Formula  Space group  System  experimental value  Functional  Remark  Result
orthorhombic germanium selenide(010) slab  Imm2, No. 44  d<sub>slab</sub> = 15.8 Å  bulk GeSe (orthorhombic, Pnma): band gap 1.16 eV  HSE06  -  calculated band gap E<sub>g</sub> 1.14 eV
orthorhombic Hf<sub>2</sub>NiSi<sub>3</sub>  Fmmm, No. 69  -  -  r2SCAN  -  unit cell dimension a 7.255 Å; unit-cell parameter b 7.670 Å; c 13.27 Å
InGaAl₄As₆ (indium gallium aluminum arsenide)  Cm, no. 8  -  -  HSE06  doubtful: it includes the strain energy of another functional's geometry  alloy formation enthalpy from the Imm2 parent compounds InAl<sub>2</sub>As<sub>3</sub> and GaAl<sub>2</sub>As<sub>3</sub> 3.368 meV atom⁻¹
tetragonal Ba<sub>3</sub>NiN<sub>2</sub>O  P4/mmm, No. 123  P<sub>N</sub>, 1 out of 8  -  HSE06  doubtful: the cells may be in different spin or electronic states, so their differences needn't come from the stated change  calculated largest eigenvalue gap in the neighborhood of the Fermi level 1.561 eV; calculated energy of the lowest unoccupied state relative to the highest occupied state 1.561 eV; net spin magnetization integrated over the cell 4 μB